Computed values

phosphorus-doped oxide (PSG) with 1 P per 8 Si (Si32P4O74 cell), reaction Si-O + H2S → Si-SH + H-O of one molecule with one Si-O bond, local geometry of one site selected for a low transition state: Si–O 1.63 Å, Si–O–Si 127°, 4 O nearest neighbours at the attacked Si, 2 Si at the leaving O | transition-state theory on r2SCAN+rVV10 (remark: not checked against measurements; the glass is a bond-switching model; no tunnelling or back reaction) | log10 of the prefactor in s⁻¹ (including the zero-point term, 25 °C) 13.1 | log10 of the rate constant in s⁻¹ (once the molecule is beside the bond, 400 °C) 2.2 | log10 of the rate per bond in s⁻¹ (in equilibrium with the gas at 1 bar, 400 °C) -2.7 | log10 of the prefactor in s⁻¹ (including the zero-point term, 400 °C) 12.4 | log10 of the rate constant in s⁻¹ (once the molecule is beside the bond, 900 °C) 6.3 | log10 of the rate per bond in s⁻¹ (in equilibrium with the gas at 1 bar, 900 °C) 0.8
CH2-bridged OSG (SiCOH) with CH2 at 25% of the bridging sites (modeled as Si32C16O48H32), reaction Si-C + CH3OH → Si-OCH3 + H-C of one molecule with one Si-C bond, at one 1.86 Å Si–C linkage selected for a low-energy saddle point, target Si bonded to 3 O and 1 C, leaving C to 2 H and 2 Si, with Si–C–X angles of 108°, 111° and 114° | transition-state theory on r2SCAN+rVV10 (remark: not checked against measurements; the glass is a bond-switching model; no tunnelling or back reaction) | log10 of the prefactor in s⁻¹ (including the zero-point term, 25 °C) 14.8 | log10 of the rate constant in s⁻¹ (once the molecule is beside the bond, 400 °C) -0.9 | log10 of the rate per bond in s⁻¹ (in equilibrium with the gas at 1 bar, 400 °C) -6.1 | log10 of the prefactor in s⁻¹ (including the zero-point term, 400 °C) 13.5 | log10 of the rate constant in s⁻¹ (once the molecule is beside the bond, 900 °C) 4.9 | log10 of the rate per bond in s⁻¹ (in equilibrium with the gas at 1 bar, 900 °C) -1.4
a-HfSiO4, reaction Hf-O + CH3OH → Hf-OCH3 + H-O of one molecule with one Hf-O bond, scission of one 1.87 Å bond chosen for its low-energy product, with 6 O around the attacked hafnium and 2 Hf subtending 149° at the leaving oxygen | transition-state theory on r2SCAN+rVV10 (remark: not checked against measurements; a learned potential made the glass; other bonds change too; the attacked bond doesn't fully break; no tunnelling or back reaction) | log10 of the prefactor in s⁻¹ (including the zero-point term, 25 °C) 14.7 | log10 of the prefactor in s⁻¹ (including the zero-point term, 400 °C) 13.8 | log10 of the prefactor in s⁻¹ (including the zero-point term, 900 °C) 13.5
amorphous Y2O3, reaction Y-O + H2 → Y-H + H-O of one molecule with one Y-O bond, at one 2.32 Å bond picked for a low transition state, with the attacked Y bonded to 6 O, and the leaving O to 3 Y at angles of 96° and 131° to the bond | transition-state theory on r2SCAN+rVV10 (remark: not checked against measurements; a learned potential made the glass; other bonds change too; includes the molecule's move from another atom, where it may react more easily; no tunnelling or back reaction) | log10 of the prefactor in s⁻¹ (including the zero-point term, 25 °C) 13.6 | log10 of the prefactor in s⁻¹ (including the zero-point term, 400 °C) 13.1 | log10 of the prefactor in s⁻¹ (including the zero-point term, 900 °C) 12.8